Computed values

crystal	symmetry	functional	result
iron(III) selenide	C2/c, No. 15	r2SCAN	magnetization M 0.00 Bohr magnetons per atom
BiAl3O6	C2/m	r²SCAN+rVV10	theoretical band gap 3.22 eV